Al–Cl bond cleavage in adsorbed AlCl on Mo(110), leaving Al* and Cl*
functional: optB88-vdW//rev-vdW-DF2
remark: the same calculation in rev-vdW-DF2 missed its lab check
activation barrier from the adsorbed reactant: 0.29 eV
energy of the transition state relative to the gas-phase reactant: -2.37 eV

reaction Ru(CH2CHCHCH2)(PhEt)* → Ru(CH2CHCHCH2)* + PhEt* on Ru(0001) precovered with 1.3 PhEt per nm², 1.59 nm² cell, PhEt: ethylbenzene
functional: rev-vdW-DF2
remark: this method missed its lab check on clean surfaces' barriers; an earlier saddle may be higher
activation barrier from the adsorbed reactant: 0.07 eV
energy of the transition state relative to the gas-phase reactant: -2.54 eV